We ran LDA on InGa7S8 (P3m1, no. 156) and found that its direction-averaged hole mass mh (harmonic mean) is 0.351 mₑ. When MgZn4S5 (Cm, no. 8) (cell parameters taken from CdZn4S5) is calculated with r²SCAN, the direction-averaged hole mass mh (harmonic mean) is 0.516 mₑ. When CsLiO (Cmcm, no. 63) is calculated with rSCAN, the direction-averaged hole mass mh (harmonic mean) is 3.228 mₑ. We ran r²SCAN on Cu3PS3 (R3c, no. 161) and found that its direction-averaged hole mass mh (harmonic mean) is 0.641 mₑ. We ran GGA-PBE on scandium orthophosphate (I-4, no. 82) (+2.4% (001) biaxial strain, out-of-plane dimension fixed) (remark: doubtful) and found that its direction-averaged hole mass mh (harmonic mean) is 2.096 mₑ. When a two-dimensional crystal of ZrSn3S8 is calculated with LDA (remark: doubtful: the differences between the cells may be largely numerical noise or rounding), the direction-averaged hole mass mh (harmonic mean) is 0.360 mₑ. When GaAlO3 (Cm, no. 8) (+1.5% (100) biaxial strain, out-of-plane dimension fixed) is calculated with GGA-PBE, the direction-averaged hole mass mh (harmonic mean) is 3.735 mₑ. When KBiTi2O6 (P4/mmm, no. 123) (cell parameters taken from KBiZr2O6) is calculated with GGA-PBEsol (remark: doubtful), the direction-averaged hole mass mh (harmonic mean) is 1.706 mₑ.